DFT results

| crystal | symmetry | method | result |
|---|---|---|---|
| AmSc2Ba3O9 | P-3m1, no. 164 | r²SCAN | average net Bader charge per Ba atom 1.58 e; average net Bader charge per Sc atom 2.07 e; average net Bader charge per Am atom 2.48 e; average net Bader charge per O atom -1.26 e |
| Ti2AsSe6 | C2/m, no. 12 | r2SCAN+rVV10 | average net Bader charge per Ti atom 1.71 e; average net Bader charge per As atom 0.67 e; average net Bader charge per Se atom -0.68 e |
| InHf | P2/m, no. 10 | r²SCAN | average net Bader charge per Hf atom 0.73 e; average net Bader charge per In atom -0.73 e |
| Mn2WAl | P4/mmm | r²SCAN | average net Bader charge per Mn atom -0.29 e; average net Bader charge per W atom -0.46 e; average net Bader charge per Al atom 1.03 e |
| orthorhombic CoSe2 | Pnnm | r²SCAN | average net Bader charge per Co atom 0.56 e; average net Bader charge per Se atom -0.28 e |
| Pb2As2O7 | C2/m, no. 12 | r²SCAN | average net Bader charge per Pb atom 1.53 e; average net Bader charge per As atom 2.84 e; average net Bader charge per O atom -1.25 e |
| Hf2As | Pnma, no. 62 | r²SCAN | average net Bader charge per Hf atom 0.91 e; average net Bader charge per As atom -1.83 e |
| PaYS3 | Pnma, no. 62 | r²SCAN | average net Bader charge per Y atom 1.95 e; average net Bader charge per Pa atom 2.03 e; average net Bader charge per S atom -1.33 e |